compound & symmetry & system & method & remark & result \\
\hline
Cu5Zn4Ga & P4/mmm & on the lattice of Cu5Zn4Sn & BEEF-vdW & - & computed Eg 0.0 eV \\
ZrCrSb & Pnma, #62 & under uniaxial strain of +0.8% in the [010] direction & HSE & - & maximum spin magnetic moment on a single atom 3.665 μB \\
HfZrAg4 & Immm & - & LDA & - & electronic DOS in a window of about ±0.2 eV centered on the Fermi energy 0.657 states/eV per atom \\
C7H11NO4 & P2_1, #4 & pressure: 4 GPa & rVV10 & without LO-TO splitting & ω_max(Γ) 3430 1/cm \\